Compound	Space group	Case	Method	Remark	Result
ZrMoSi	Pnma	(100) surface, 10.4 Å film	r2SCAN	-	vacuum work function 3.0 eV
Y-Au-Al compound Y3Au2Al	P4/mmm	neutral Al antisite on the Au site, 24-atom supercell	r2SCAN	-	average outward relaxation of the first-neighbor shell around the defect 0.022 Å; largest displacement of a host atom 0.351 Å
Pt-Cu compound Pt7Cu	Fm-3m	Pt-site Ni (next to 12 Pt), 1 of 28 replaced	r2SCAN	-	electronic density of states near the Fermi level (within about 0.4 eV) 1.134 states/eV per atom
Ba3FeN3 (barium iron nitride)	P6_3/m	N-site O, 1 of 12 replaced	HSE06	doubtful: it includes the strain energy of another functional's geometry	ΔE_sub -3.0 eV
RuIrNi2Al4	R-3m	neutral Ir vacancy, 32-atom cell, from the pure elements	LDA	doubtful: it includes the strain energy of another functional's geometry	E_f 1.6 eV
Ru-Cu-Al compound Ru4Cu3Al7	P4/mmm	-	HSE06	-	K0 173 GPa
CoNiAs (cobalt nickel arsenide)	P-62m	(10-10)-oriented surface, 20.8 Å thick film	PBEsol	-	electronic density of states near the Fermi level (within about 0.2 eV) 0.835 states/eV per atom
Co-Rh-Ni-Cu compound CoRh3Ni4Cu6	Pm	-	PBEsol	-	ΔEf 0.1 eV atom⁻¹
SnB2O3F2	P31m	two-dimensional structure, 5 ML	rVV10	-	average nearest-neighbor distance 1.545 Å; thickness d from the bottommost to the topmost atom 22.81 Å; average interlayer spacing 4.872 Å
MgTiTa2O8 (magnesium titanium tantalum oxide)	C2	-	HSE06	-	theoretical widest gap in the density of states around EF 4.545 eV; theoretical energy separation between the highest filled and lowest empty states 4.545 eV
Ba2Zr3O8	C2/m	(110) surface, 11.5 Å film	HSEsol	-	ionization potential 6.0 eV
LaY4P5	Immm	(010) surface, 11.4 Å film	PBEsol	-	vacuum work function 3.9 eV
BeCdZnTe3 (beryllium cadmium zinc telluride)	P3m1	neutral Te antisite on the Cd site, 24-atom supercell, elemental reference states	PET-OMAD-S (machine-learned potential)	-	E_f 2.1 eV
Ga2BN3	Imm2	neutral Ga antisite on the N site (next to 1 B), 30-atom supercell, elemental reference states	WC	doubtful: it includes the strain energy of another functional's geometry	E_f 7.4 eV
CuCo2Te4 (copper cobalt telluride)	I4_1/amd	neutral Cu antisite on the Co site, 28-atom supercell, elemental reference states	PBEsol	-	E_f 1.0 eV
Tc2P3 (technetium phosphide)	C2/m	(100)-oriented surface, 20.4 Å thick film	r2SCAN+SOC	doubtful: it includes the strain energy of another functional's geometry	surface energy 1.3 J/m2
Co-Pt-Al compound Co4PtAl5	P4/mmm	(110)-oriented surface, 4.0 Å thick film	r2SCAN	doubtful	surface energy 2.0 J/m2
YScIn4N6 (yttrium scandium indium nitride)	C2/m	-	LDA	-	ΔEf -0.9 eV atom⁻¹
V-Cr compound V11Cr	Cmmm	(010)-oriented surface, 12.5 Å thick film	SOGGA	-	electronic density of states near the Fermi level (within about 0.2 eV) 1.607 states/eV per atom
BaSr2RhO5 (barium strontium rhodium oxide)	Immm	(010)-oriented surface, 5.9 Å thick film	PBEsol	-	vacuum work function 3.5 eV
OsO2Cl2	I4/mmm	two-dimensional structure, 2 ML	r2SCAN+D3(BJ)	doubtful	cleaving energy 0.3 J/m2
Sr2PbF6 (strontium lead fluoride)	Immm	-	r2SCAN	-	K0 76 GPa
BaSr2SnO (barium strontium tin oxide)	P4/mmm	-	r2SCAN	-	ΔEf -1.7 eV atom⁻¹
Mg2Zn4S5Se	P1	-	MACE-MPA-0 (machine-learned potential)	-	K0 62 GPa
V-Mn-Zn compound VMn2Zn	P4/mmm	-	PBEsol	doubtful	magnetization M 0.7 Bohr magnetons per atom
Nb-W-Zn compound Nb14WZn	P4/mmm	neutral H interstitial defect, 32-atom supercell, elemental reference states	PET-MAD-S 1.6 (machine-learned potential)	-	E_f -0.5 eV
Sr-Ir-Ga compound Sr3Ir2Ga4	C2/m	-	r2SCAN	-	electronic density of states near the Fermi level (within about 0.2 eV) 0.578 states/eV per atom; arithmetic mean of the Voigt and Reuss shear moduli 18.75 GPa; E_Hill 50.32 GPa; Poisson's ratio from the Hill-averaged bulk and shear moduli 0.342; longitudinal wave speed cL in a polycrystal 3.292 km/s; vt (polycrystal) 1.613 km/s
La2AuGe	Fm-3m	-	PBEsol	-	elastic stiffness coefficient c44 14.45 GPa; Poisson's ratio from the Hill-averaged bulk and shear moduli 0.413; longitudinal wave speed cL in a polycrystal 3.121 km/s; vt (polycrystal) 1.202 km/s; Debye temperature derived from elastic moduli 137.6 K
Zr-Co-Sn compound Zr2Co2Sn	P4/mbm	-	PET-OMat-S (machine-learned potential)	without LO-TO splitting	highest optical phonon frequency at Γ 221 1/cm
delta-tungsten mononitride	P-6m2	W-site Ru, 1 of 18 replaced	SCAN	-	electronic density of states near the Fermi level (within about 0.4 eV) 0.433 states/eV per atom
Ba5V5O14	P-3m1	-	OFR2	-	electronic density of states near the Fermi level (within about 0.4 eV) 0.299 states/eV per atom; spin polarization P close to the Fermi level 79.28 %; maximum site-projected spin moment 1.945 μB
MnAlB (manganese aluminum boride)	P2/m	-	HSE06	-	theoretical band gap 0.0 eV